Calculated properties

| crystal | space group | case | functional | remark | result |
|---|---|---|---|---|---|
| CH3OH* → CH2OH* + H* on Rh(111) with 1.3 hfac ligands per nm² preadsorbed | - | 1.57 nm² cell, hfac: hexafluoroacetylacetonate | harmonic transition-state theory on RPBE//rev-vdW-DF2 | any barrier to entering the layer is left out | log10 of the reactive sticking coefficient at 300 °C, neglecting site blocking by the layer -9.0 |
| GaN(10-10) + 8.1 H/nm² (adsorbed on the bare surface) | - | reaction 1/2 H2(g) → H(surface), lateral cell area of 0.99 nm² | RPA@PBEsol//r2SCAN+rVV10 | not checked against measurements | mean energy of reaction for building up this coverage from zero -0.90 eV |
| Cu diffusion in bulk Al | - | - | RPBE | the same calculation in r2SCAN missed its lab check | diffusion activation energy Q, including any defect formation 1.14 eV |
| monoclinic HfO2 | P21/c | Sc on Hf's site next to interstitial H, in its lowest form at each charge | DFT-HSE06 | the pair may not be bound; not checked against measurements | variation in defect formation energy with Fermi level at the top of the valence band, charge state -2, isotropic volume change of -1.5% 110 meV; variation in defect formation energy with Fermi level at the top of the valence band, charge state -2, isotropic volume change of +1.5% -71 meV; formation energy at +2% (001) biaxial strain relative to the unstrained crystal, charge state -2, Fermi level at the valence band maximum -257 meV; strain-induced shift in formation energy for charge state q = -2 with EF at the valence band maximum, uniaxial stress along [100], ε = -1% 135 meV; strain-induced shift in formation energy for charge state q = -2 with EF at the valence band maximum, uniaxial stress along [100], ε = +1% -128 meV |
| zinc-blende GaAs | F-43m | Ga on As's site next to interstitial H, charge 0, spin 1/2, about Cs symmetry, nucleus: As with 4 Ga at 2.44 to 2.47 Å, 3.95 Å from the atom with the most spin, mean of 2 alike | PBEsol on HSE06 geometries | the isotropic part lacks core polarization; in a test radical the isotropic part was over 25% off the all-electron value | ⁷⁵As isotropic hyperfine coupling constant a_iso 23.9 MHz; b(⁷⁵As) (anisotropic hf term, A∥ = a + 2b) 13.5 MHz |
| bare Pt(111) | - | ordered monolayer of the carboxylic acid C8H8O2 (R-COOH → RCOO* + ½ H2, R = benzyl), 3.75 molecules per nm², 1 per cell | rev-vdW-DF2 | not checked against measurements | monolayer formation energy per molecule from the uncoated substrate and the vapor (negative values favorable) -0.85 eV; monolayer formation energy per unit area from the uncoated surface and the gas (negative if favourable) -3.2 eV/nm²; work function of the bare surface 5.99 eV |
| Nb monomer at an A step (square microfacet) on Re(0001) | - | - | transition-state theory on RPBE with r2SCAN+rVV10's prefactor | the same calculation in r2SCAN+rVV10 missed its lab check on barriers | hopping rate per path along the step edge, at its foot, at 25 °C 21000 s⁻¹; hopping rate per path along the step edge, at its foot, at 100 °C 960000 s⁻¹; hopping rate per path along the step edge, at its foot, at 250 °C 7.4e+07 s⁻¹; hopping rate per path along the step edge, at its foot, at 400 °C 8.3e+08 s⁻¹ |
| bare β-Ga2O3 (010) surface | - | F atom (in F4Mo; bonded to Mo; F-Mo 1.82 Å) of reacted MoF6 (split into F4Mo (on Ga and O) and 2 × F (on Ga)), 0.73 nm⁻² coverage | r2SCAN ΔSCF on r2SCAN+rVV10 geometries | not checked against measurements; the surface is metastable, as it has a lower form; other products may be lower | initial-state contribution to the fluorine 1s chemical shift from fluorine bonded to molybdenum in MoF6 vapour 0.05 eV |
| gaseous PH2Et | - | name: ethylphosphine | binary-encounter-Bethe (BEB) theory on G0W0 levels//ωB97X-D3(BJ) | not checked against measurements | σ_ion (total, electron impact, 10 eV) 0.0745 Å²; σ_ion (total, electron impact, 12 eV) 0.470 Å²; σ_ion (total, electron impact, 15 eV) 1.68 Å²; σ_ion (total, electron impact, 20 eV) 4.22 Å²; σ_ion (total, electron impact, 30 eV) 7.78 Å²; σ_ion (total, electron impact, 50 eV) 10.3 Å² |
| (101) surface of α-cristobalite SiO2 with 4.9 Q³ silanols/nm² | - | band of the O-H stretch of weakly hydrogen-bonded OH bonded to Si (the higher in wavenumber of 2 such; 2 modes per cell) at the reacting site before the step O-H* + Hf(MeCp)2Me(OMe) → O-Hf(MeCp)2Me* + MeOH, lateral cell size 1.6 nm² | DFT-PBEsol | not checked against measurements | infrared intensity I⊥ (per cell, field perpendicular to the surface plane) 4.4 km/mol |
| wurtzite AlN | P6_3mc | lithium–oxygen complex (Li_Al–O_N), charge 0, spin 1/2, about Cs symmetry, nucleus: Li with 3 N at 1.92 to 2.35 Å and 1 O at 2.03 Å, part of the defect, 2.35 Å from the atom with the most spin | DD-PBE0 on HSE06 geometries | the sign means little, as η is near 1 | ⁷Li quadrupole coupling constant (QCC) -0.34 MHz |
| reaction cyclo[CH2CHCHCHCHCH]* → C6H6* + H* on Si/Ti-terminated C54-TiSi2(131) (axes a < b < c) | - | - | harmonic transition-state theory on optB88-vdW//rev-vdW-DF2 | the same calculation in rev-vdW-DF2 missed its lab check on barriers | log10(k1/s⁻¹), forward step, T = 200 °C 7.1; log10(k1/s⁻¹), forward step, T = 300 °C 8.2; log10(k1/s⁻¹), forward step, T = 400 °C 9.0; lg(k_rev/s⁻¹) at 300 °C, site-normalised, unit coverages 2.9 |
| anatase (TiO2) | - | hafnium interstitial migration, path: the lowest for long-range travel, charge +4 | DFT-PBEsol | not checked against measurements | ΔP_min, lowest principal value of the transition-state elastic dipole tensor less the orientational average of the ground-state one (P > 0 for expansion) -12.6 eV; middle eigenvalue of ΔP = P_saddle − ⟨P_ground state⟩, with ⟨ ⟩ the average over orientations (positive for lattice expansion) -2.2 eV; max. principal value of the migration dipole tensor, transition state minus orientational average of the ground state (> 0 for expansion) 5.3 eV |
| 4H-SiC | - | aluminum–vacancy complex (Al_Si–v_C), hk configuration, C(h) and Si(k) sites, total magnetic moment 1 μ_B for q = 0 and 0 μ_B for q = -1 | DFT-HSE06 | the spin is unsure | (0/-1) CTL above the VBM 2.42 eV; (0/-1) CTL below the CBM 0.72 eV |
| amorphous indium gallium zinc oxide with an atomic ratio of In:Ga:Zn = 2:2:1 | - | O atom (bonded to 2 In and 1 Ga; 3.21 Å from the defect) at interstitial H (charge -1; as a hydroxyl; nearest metals In at 2.6 Å, Ga at 2.7 Å, In at 2.8 Å, Ga at 2.8 Å and In at 2.8 Å) | LAK on r2SCAN geometries | such values missed their lab check; a learned potential made the glass; metals trap two of the electrons, and in HSE06 such forms are almost never as stable as charge +1; includes a lasting rearrangement of the glass | ¹⁷O quadrupole coupling C_Q (eQV_zz/h) 3.91 MHz |
| Co | Fm-3m | phosphorus in an interstitial position (P_i), FM, lowest-energy site, P coordinated by 6 Co | RPBE | - | energy quantum of the softest of the three localised phosphorus vibrations with the host held fixed 53 meV; energy quantum of the second-highest of the three localised phosphorus vibrations with the host held fixed 53 meV; highest P vibrational frequency ħω in the rigid-lattice approximation 53 meV |
| SiH3N(CH3)2* → N(CH3)2* + SiH3* on the (111) face of NiSi, Ni/Si-terminated, with 1.9 Cp nm⁻² preadsorbed | - | simulation cell of 1.54 nm² in the surface plane | r2SCAN+rVV10//rev-vdW-DF2 | the same calculation in rev-vdW-DF2 missed its lab check on clean surfaces' barriers; a lower path, on which other bonds change too, may exist; any barrier to entering the layer is left out | transition-state energy relative to the gas-phase reactant -0.49 eV |
| amorphous InGaZnO4 with 6.9 OH per nm² | - | band of the O-H stretch of weakly hydrogen-bonded OH bonded to In and Zn (one mode per cell) at the reacting site after the step O-H* + O-SiH2(NEt2)* → (O)2SiH2* + HNEt2 (earlier: SiH2(NEt2)2 binds at O-H and loses NEt2 as HNEt2), 1.2 nm² cell | rev-vdW-DF2 | one small patch, and a learned potential made the glass; the product may have lower forms | d_avg of the bonds involved in the stretching mode 0.981 Å |
| B3 AlP | - | gadolinium dopant on an aluminum site (Gd_Al), using elemental reference phases for the atomic chemical potentials | r2SCAN with HSE06 band edges | the guest's 4f shell is frozen; not checked against measurements | defect formation energy with EF halfway between the VBM and CBM 0.20 eV; q minimizing the formation energy E_f(q) at EF = Eg/2 above the VBM 0.00 e |
| oxygen on the arsenic site near the Al2O3/In0.5Ga0.5As(001) interface (As-terminated In0.5Ga0.5As) | - | 9.4 Å into the In0.5Ga0.5As from interface 2, the lower As-terminated (001) face of In0.5Ga0.5As against Al2O3, at a site bonded to 2 Ga + 2 In | DFT-HSE06 | one site in one model; this method missed its lab check | defect effective U parameter centered on charge state 0 -0.29 eV |
| [Hg(C2H7NO)(OH)]⁺ cation in water | - | distorted T-shaped, singlet, ligand bound by 1 alcohol OH and 1 amine N, protonated at coordinated alcohol O; ligand, in any protonation state: ethanolamine | B3LYP-D4/C-PCM with no outer waters | - | bond distance d(O–H) for the H with the most positive atomic charge 0.969 Å; zero-point energy (ZPE) 298.9 kJ mol⁻¹; Hg coordination number 3 |
| CH3NHCH2CH2N(CH3)CH3/NiAl(100) (Al-terminated) | - | - | r2SCAN+rVV10//rev-vdW-DF2 | the same calculation in rev-vdW-DF2 missed its lab check on binding energies | harmonic free energy of adsorption at 10 Pa and 200 °C -0.62 eV; harmonic free energy of adsorption at 10 Pa and 300 °C -0.30 eV; harmonic free energy of adsorption at 10 Pa and 400 °C 0.01 eV |
| Si(100)-(2×1), with one H on each dimer atom | - | reaction Si-H* + Al(NMe2)3 → Si-Al(NMe2)2* + HNMe2 (ligand exchange on a hydrogen-ended surface), 1.18 nm² cell | rev-vdW-DF2//r2SCAN+rVV10 | not checked against measurements | pre-reaction adsorption energy (negative = energetically favorable) -0.67 eV; ΔE_rxn (separated reactants → separated products) -0.05 eV; reaction energy from isolated reactants to adsorbed products (before desorption) -1.38 eV; gaseous product desorption energy 1.33 eV |
| zircon-type HfSiO4 | - | fluorine–titanium complex (F_O–Ti_Hf), charge -1, spin 1, about Cs symmetry, nucleus: O with 1 Si at 1.60 Å, 1 Hf at 2.17 Å and 1 Ti at 2.19 Å, 2.19 Å from the atom with the most spin, mean of 2 alike | DFT-HSE06 | - | oxygen-17 hyperfine interaction tensor eigenvalue closest to zero 2.38 MHz; ¹⁷O principal hyperfine coupling constant (middle by magnitude) 3.00 MHz; oxygen-17 hyperfine interaction tensor eigenvalue farthest from zero 4.00 MHz; core-polarization contribution to the ¹⁷O isotropic hyperfine coupling constant 0.06 MHz |
| amorphous indium gallium zinc oxide with an atomic ratio of In:Ga:Zn = 1:1:4 | - | O atom (bonded to 1 Ga and 3 Zn; 3.27 Å from the defect) at interstitial H (charge -1; as H on metal; nearest metals Zn at 1.6 Å, Ga at 2.2 Å, Ga at 2.6 Å, Ga at 3.0 Å and Zn at 3.1 Å) | HSE06 on r2SCAN geometries | such values missed their lab check; a learned potential made the glass; usually not the lowest form at this charge; includes a lasting rearrangement of the glass | ¹⁷O quadrupole coupling C_Q (eQV_zz/h) 4.52 MHz |
| dissociation of adsorbed N2H4 into NH2NH* and H* on Ru(10-15) bearing 1.2 2,3-dimethyl-1,3-butadiene per nm² | - | 1.69 nm² cell, dmbd: 2,3-dimethylbutadiene | harmonic transition-state theory on optB88-vdW//rev-vdW-DF2 | the same calculation in rev-vdW-DF2 missed its lab check on clean surfaces' barriers | log10(k1/s⁻¹), forward step, T = 200 °C 8.3; log10(k1/s⁻¹), forward step, T = 300 °C 9.2; log10(k1/s⁻¹), forward step, T = 400 °C 9.8; lg(k_rev/s⁻¹) at 300 °C, site-normalised, unit coverages 3.9 |
| amorphous In-Ga oxide (In:Ga = 2:1) | - | O atom (bonded to 3 In and 1 Ga; to 2 In and 1 Ga without the defect; 3.36 Å from the defect) at an O vacancy (charge +2; the missing O was bonded to 4 In; nearest metals In at 2.3 Å, In at 2.3 Å, In at 2.5 Å, In at 2.7 Å and Ga at 3.8 Å) | DFT-r2SCAN | such values missed their lab check; a learned potential made the glass | ¹⁷O quadrupole coupling C_Q (eQV_zz/h) 2.90 MHz; electric field gradient asymmetry parameter 0.48 |
| Ta5N6 | P6_3/mcm | manganese interstitial migration | DFT-r2SCAN | - | net atomic charge of Mn from Bader analysis, lowest-energy state 1.35 e; magnetic moment of the manganese atom in the minimum-energy configuration 4.04 Bohr magnetons; ΔV_rel (ground state) 6.0 Å3; shortest Mn-N distance in the lowest-energy state 2.17 Å |
| interstitial O in amorphous Ga-Zn oxide (Ga:Zn = 2:1) | - | mean over sites | HSE06 (relaxed in HSE06) | a learned potential made the glass; not checked against measurements, and a related check on crystals missed | effective electron correlation energy (U) -0.73 eV |
| amorphous In-Ga-Zn oxide (In:Ga:Zn = 4:1:1) | - | O atom (of those within 4 Å) whose 1s level changes most at an O vacancy (charge +2) | HSE06 ΔSCF on r2SCAN geometries | not checked against measurements; a learned potential made the glass; without the cell's charged background, about 0.2 eV higher per unit of positive charge; some sites include a lasting rearrangement of the glass | mean O 1s core-level binding-energy shift over 31 sites (relative to the O mean in the defect-free film) 0.37 eV; lowest of 31 site-resolved oxygen 1s binding-energy shifts, with the oxygen mean in the defect-free film taken as zero -0.76 eV; XPS binding-energy shift of O 1s from the oxygen average in the defect-free film (highest value among 31 sites) 1.10 eV; O 1s core-level binding energy shift relative to the O average in the defect-free film, averaged over the 5 sites bonded to 2 In and 1 Ga 0.51 eV; mean O 1s core-level binding-energy shift over the 4 sites bonded to 2 In, 1 Ga and 1 Zn (relative to the O mean in the defect-free film) 0.73 eV; mean shift in O 1s core-electron binding energy (ΔCEBE) across the 5 sites whose first coordination shell is 3 In, measured from the O average in the defect-free film 0.10 eV |
| amorphous indium gallium zinc oxide with an atomic ratio of In:Ga:Zn = 2:3:1 | - | O atom (neighbours Ga at 1.85 Å (which has 5 O), Ga at 1.87 Å (5 O), In at 2.21 Å (5 O)), no defects, quench #8 | r2SCAN ΔSCF | not checked against measurements; a learned potential made the glass | oxygen 1s core-level binding energy minus its mean value in the film without defects -0.11 eV |
| dissociation of SiHBr3* into SiBr3* and H* on the Si-terminated HfSi(210) surface (lattice parameters b < c < a) | - | - | harmonic transition-state theory on optB88-vdW//rev-vdW-DF2 | the same calculation in rev-vdW-DF2 missed its lab check on barriers; it probably has a faster way to split | log10(k1/s⁻¹), forward step, T = 200 °C 12.4; log10(k1/s⁻¹), forward step, T = 300 °C 12.4; log10(k1/s⁻¹), forward step, T = 400 °C 12.4; lg(k_rev/s⁻¹) at 300 °C, site-normalised, unit coverages 8.3; log10 of the reactive sticking coefficient at 300 °C 0.0 |